DFT results

compound; symmetry; system; theory; remark; result
antifluorite Rb2Se; Fm-3m; (111) surface, 4.6 Å film; PBE+D3(BJ); -; electron affinity 1.3 eV
VZrC2; R-3m, No. 166; (11-20) surface plane, film 9.3 angstroms in thickness; r2SCAN; -; density of states within about 0.2 eV of the Fermi level 0.452 states/eV per atom
palladium; I4/mmm, No. 139; neutral v_Pd, 27-atom supercell at +1% (001) epitaxial strain; PBEsol; doubtful; density of states within about 0.4 eV of the Fermi level 1.578 states/eV per atom
TiHfSi2; Pmn21, No. 31; (100) surface plane, film 7.4 angstroms in thickness; PBEsol; doubtful: it includes the strain energy of another functional's geometry; surface energy 2.1 J/m2
Sn4In3AlSr4; P3m1, No. 156; -; PBEsol; -; volume 30 Å³/atom
SnPbTe2; P4/mmm, No. 123; (110) surface plane, film 9.7 angstroms in thickness; PBE; doubtful; surface energy 0.1 J/m2
TaGaP; P-62m; As substituting for P (next to 3 Ga and 6 Ta), 16.7% As; PBEsol; -; density of states within about 0.4 eV of the Fermi level 0.481 states/eV per atom
GaIn4P2As3; Cm, No. 8; neutral v_In (site 4 of 4), supercell of 30 atoms; PBEsol; -; "mean outward shift of the defect site's first shell of neighbours -0.285 Å; largest shift of a host atom 0.493 Å"
K3GaP2; C2/c; (110) surface, 14.6 Å film; HSE06@PBE; -; electron affinity 2.2 eV
ZnPtY; I4mm, No. 107; (110) surface plane, film 9.9 angstroms in thickness; PBEsol; -; work function 3.6 eV
Sn2CdTe3; P-3m1, No. 164; neutral Cd_i, vs. pure elements, 24 atoms/cell; r2SCAN; doubtful; defect formation energy 1.4 eV
Sn2S3Se; Cm, No. 8; 2D form, 1-layer; HSE06@PBE; doubtful; electron affinity 4.9 eV
HfSSe; Cm, No. 8; 2D form, 2-layer; PBE+D3(BJ); -; ionization energy 5.7 eV
CoFe2; Fmmm, No. 69; -; PET-OMat-S (machine-learned potential); -; energy of formation 0.0 eV/atom
CsCl-type cesium iodide; Pm-3m, No. 221; neutral v_Cs, cesium-rich, 32 atoms/cell; PW91; doubtful: it includes the strain energy of another functional's geometry; defect formation energy 4.2 eV
ZnHgCdS3; P3m1, No. 156; (11-20) surface plane, film 6.1 angstroms in thickness; LDA; -; electron affinity 4.5 eV